The etch step (*Si)CF3 + F2(g) → *SiF + CF4(g) (F2 breaking the last C-Si back bond; once the site has reacted with 2 F2; C in place of the reacting Si atom) on dimerized Si(100)-(2×1) with one terminal Si-F bond per dimer atom (in-plane cell area of 1.18 nm²) was studied in RPBE//r²SCAN+rVV10 (remark: not checked against measurements; may include the relief of strain in an etched pit), where its reaction energy (from the separated reactants to the separated products) equals -6.73 eV.

gaseous BH2I⁻ (doublet, anion of: iodoborane) was studied in ωB97X-D3(BJ), where its harmonic wavenumber (mode 1 of 6 in ascending order) equals 407 cm-1, its harmonic wavenumber (mode 2 of 6 in ascending order) equals 636 cm-1, its harmonic wavenumber (mode 3 of 6 in ascending order) equals 735 cm-1, its harmonic wavenumber (mode 4 of 6 in ascending order) equals 1082 cm-1, its harmonic wavenumber (mode 5 of 6 in ascending order) equals 2492 cm-1 and its harmonic wavenumber (mode 6 of 6 in ascending order) equals 2600 cm-1.

a freestanding polar orthorhombic (Pmn2_1) HfO2 (010) slab with 4 cation layers (indices based on a 3.4 × 5.1 × 3.8 Å unit cell, bare surfaces) was studied in r²SCAN+rVV10 (remark: not checked against measurements), where its mean bond length in cation layer 1 (counted from the surface, mean of both faces) equals 2.062 Å and its mean bond length in cation layer 2 (counted from the surface, mean of both faces) equals 2.110 Å.

The reaction Sn-O-H* + Hf(NMe2)4 → Sn-O-Hf(NMe2)3* + HNMe2 (next cycle's ligand exchange; following O-H* + SnCl4 → O-SnCl3* + HCl and then O-SnCl3* + H2O → O-SnCl2(OH)* + HCl and then O-SnCl2(OH)* + H2O → O-SnCl(OH)2* + HCl and then O-SnCl(OH)2* + H2O → O-Sn(OH)3* + HCl; the grafted Sn is bonded to one O and one OH of the surface) on α-cristobalite SiO2(101) with 4.9 single silanols per nm² (1.63 nm² cell) was studied in r²SCAN+rVV10 (remark: other bonds change too), where its zero-point correction to the activation barrier (from the adsorbed state) equals -0.10 eV, its zero-point correction to the transition-state energy (relative to the separated reactants) equals -0.07 eV and its zero-point correction to the reaction energy (from the separated reactants to the separated products) equals 0.01 eV.

the reaction Rh(acac)(CO)2(g) → Rh(s) + 3/2 C2H2(g) + 4 CO(g) + 2 H2(g) (acac: acetylacetonate) was studied in CCSD(T) with measured sublimation enthalpies, where its reaction enthalpy at 298 K equals 5.59 eV.

Within DFT (r2SCAN), interstitial hydrogen near the interface between amorphous SiO2 and the underlying amorphous InGaZnO4 (z = 0.9 Å into a-InGaZnO4 (z = 0 at interface 1), nearest bonded atoms 1 O at q = +1 and 2 Ga at q = -1) (remark: one site in one model; shallow levels aren't counted) is found to have a stable charge across the gap of amorphous InGaZnO4 of 1 e.

Within LAK on r²SCAN geometries, an In atom (bonded to 5 O; to 6 O without the defect; 2.72 Å from the defect) at interstitial H (charge +1; as a hydroxyl; nearest metals Ga at 2.4 Å, Zn at 2.5 Å, In at 2.7 Å, Ga at 2.8 Å and In at 3.1 Å) in InGaZnO4 in the amorphous phase (remark: such values missed their lab check, which had only other elements; a learned potential made the glass; the sign means little, as η is near 1) is found to have a quadrupole coupling C_Q of ¹¹⁵In of -369 MHz.

Within hybrid DFT (HSE06), In on Ti's site in tetragonal BaTiO3 [P4mm] (remark: the perfect host is probably unstable at 0 K; this charge state isn't settled) is found to have a distance from the In atom to its nearest neighbour, O (charge 0) of 2.12 Å, a displacement of the In atom from the lattice site (charge 0) of 0.09 Å, a distance from the In atom to its nearest neighbour, O (charge -1) of 2.13 Å and a displacement of the In atom from the lattice site (charge -1) of 0.09 Å.

An unsupported 0.8-nm-thick nanosheet with (110) faces, made of CoAl [Pm-3m] (4 ML thick) was studied in RPBE on rescaled PBEsol geometries (remark: not checked against measurements), where its excess energy over the bulk crystal (0 K) equals 0.364 eV/atom and its excess energy per nominal surface area (0 K) equals 2.00 J/m².

Within r²SCAN-D4/SMD//B3LYP-D4, the reaction of the HF2⁻ anion with Ga(OH)F(H2O)–OGa(OH)2(H2O) (model compound for Ga2O3) that cleaves the Ga–O linkage in water (3 extra explicit H2O, [etchant] = 1 M, incoming ligand coordinates to the metal first) (remark: this method missed its lab check; the change with temperature is unreliable; the metal has fewer neighbors than in many solids, so may react far more easily than its film; the metal may hold too few waters; ωB97M-V's barriers on metals are below measured ones; forms with a further bridge, which can be much lower, were left out) is found to have a log10 of the Eyring rate per bond in s⁻¹ (80 °C, 1 mol/L of etchant) of 7.9.

the O + Pb system (two neutral atoms in free space) (head-on impact, CM-frame energies, lowest electronic state obtained) was studied in scalar-relativistic Hartree-Fock (remark: not checked against measurements), where its distance of closest approach (at 300 eV) equals 0.726 Å, its distance of closest approach (at 1000 eV) equals 0.507 Å and its distance of closest approach (at 3000 eV) equals 0.3409 Å.

Within rev-vdW-DF2, SiH3 adsorbed on Ru(0001) (A = 1.02 nm²) (remark: a forced packing, past saturation) is found to have a mean formation energy per adsorbate (7.9 per nm², against SiH4(g) and H2(g)) of -1.65 eV.

GaAs [F-43m] (compressed along the [100] axis, cell otherwise free to relax) was studied in DFT (r2SCAN), where its transverse strain (along [010], at 0.8% compressive strain) equals 0.2 %, its transverse strain (along [010], at 2% compressive strain) equals 0.6 %, its transverse strain (along [010], at 4% compressive strain) equals 1.3 %, its transverse strain (along [010], at 6% compressive strain) equals 2.0 %, its transverse strain (along [010], at 8% compressive strain) equals 2.8 % and its transverse strain (along [010], at 10% compressive strain) equals 3.6 %.

Mg substituting for Al at the Σ3 (112)[1-10] symmetric tilt grain boundary in CsCl-type NiAl (segregant areal density 2.49 nm^-2) was studied in r²SCAN + Landauer transport (remark: this method missed its lab check on pure metals' clean boundaries; may not be converged), where its specific resistance added to the clean boundary's equals 0.027 fΩ m², its specific resistance equals 0.317 fΩ m², its mean electron reflection probability equals 24.9 % and its Landauer conductance per area equals 0.7858 ×10¹⁵ S/m².

Within r²SCAN on HSE06 geometries, V_{O}-C_{O} in alpha-Al2O3 (charge -1, spin 1/2, about C1 symmetry, nucleus: O with 4 Al at 1.86 to 1.97 Å, 1.97 Å from the atom with the most spin) (remark: in a test radical the isotropic part was over 25% off the all-electron value) is found to have an isotropic ¹⁷O hyperfine coupling a of -23.5 MHz and an axial ¹⁷O hyperfine coupling b (A∥ = a + 2b) of -4.62 MHz.

Within DFT (r2SCAN), an O atom (bonded to 3 In and 1 Zn; 3.14 Å from the defect) at an O vacancy holding one H (charge +1; as H on metal; the missing O was bonded to 4 In; nearest metals In at 2.2 Å, In at 2.3 Å, In at 2.5 Å, In at 2.7 Å and Zn at 2.9 Å) in amorphous In-Zn oxide (In:Zn = 5:1) (remark: such values missed their lab check; a learned potential made the glass) is found to have a quadrupole coupling C_Q of ¹⁷O of 2.52 MHz and a field-gradient asymmetry η of 0.47.

HfO2 in the polar orthorhombic phase (space group Pca2_1, No. 29) with uncompensated V_O on 3.12% of O sites (epitaxially constrained to the polar phase's -2% biaxially strained (111) plane, in its own most stable orientation, Hf32O62 cell) was studied in r²SCAN+rVV10 (remark: not checked against measurements), where its energy relative to the polar Pca21 film equals -0.3 meV per formula unit.

the Σ61 (954)[-111] symmetric tilt grain boundary in bcc W was studied in RPBE (remark: the same calculation in r2SCAN missed its lab check), where its grain boundary energy equals 1.721 J/m².

Bis(ethylcyclopentadienyl)ruthenium adsorbed on a full inhibitor layer of N,N-dimethylaniline (bound by PhNMe2 → C8H10N* + ½ H2; 2.2 per nm²), less one molecule per cell, on clean TiN(100) surface (surface cell area 1.78 nm², p = 10 Pa) was studied in transition-state theory on optB88-vdW//r²SCAN+rVV10 (remark: not checked against measurements; its electronic state is in doubt; with estimated vibrations), where its log10 of the equilibrium fractional coverage by the intact molecule, ignoring reactions (250 °C) equals -0.3.

wurtzite AlN with Sc on 16.7% of the cation sites, with the dopants confined to every second basal plane (stress-free, Al40Sc8N48 cell) was studied in DFT (r2SCAN), where its longitudinal sound speed along c at open circuit equals 10.02 km/s.

Ta((CH3)3CN)(NH3) adsorbed on N-terminated ε-TaN(10-11) was studied in rev-vdW-DF2, where its C-N bond length within the adsorbate equals 1.47 Å.

Within ωB97M-V//r²SCAN+rVV10, the reaction Al(CH3)2* + F* + Al(CH3)3(g) → Al(CH3)3* + AlF(CH3)2(g) at a top Al atom (originally bonded to 5 F) on fivefold-coordinated site on the α-AlF3 (01-12) surface (cell area 1.92 nm²) (remark: not checked against measurements; a state may be metastable; includes a rearrangement of the surface) is found to have a reaction energy of the ligand's uptake of 0.90 eV.

The reaction O-H* + O-Sn(NMe2)3* → (O)2Sn(NMe2)2* + HNMe2 (later ligand exchange; following O-H* + Sn(NMe2)4 → O-Sn(NMe2)3* + HNMe2; the grafted Sn is bonded to one O and one OH of the surface) on hydroxylated β-Ga2O3(010), with 5.8 terminal OH and 5.8 bridging OH per nm² (1.37 nm² cell) was studied in ωB97M-V//r²SCAN+rVV10 (remark: r2SCAN+rVV10 missed its lab check on barriers; a higher saddle may lie on the way), where its activation barrier (from the start of the path) equals 0.35 eV, its reverse barrier (from the adsorbed products) equals 0.46 eV and its overall barrier (largest rise from any state to a later one, desorption included) equals 1.71 eV.

Within HSE06+D3(BJ), a near-interfacial O-DB (backed by 2 Hf, H added) in the amorphous HfO2/1L-WSe2 stack (a-HfO2 side of interface 2, d = 1.4 Å) (remark: one site in one model; a lower structure may be missing; not checked against measurements) is found to have a binding energy (positive if bound) relative to interstitial H 5.3 Å into the amorphous HfO2 (Fermi level at the VBM of monolayer WSe2) of 0.76 eV, a binding energy (positive if bound) relative to interstitial H 5.3 Å into the amorphous HfO2 (Fermi level at mid-gap of monolayer WSe2) of 0.76 eV and a binding energy (positive if bound) relative to interstitial H 5.3 Å into the amorphous HfO2 (Fermi level at the CBM of monolayer WSe2) of 0.33 eV.